| Formula | Functional | Hole eff. mass (a direction) [m_0] | c-axis hole mass m_h,c [m_0] | b-axis hole effective mass [m_0] |
|---|---|---|---|---|
| orthorhombic Ca2Ge | r2SCAN meta-GGA | 0.19 | 1.9 | 2.0 |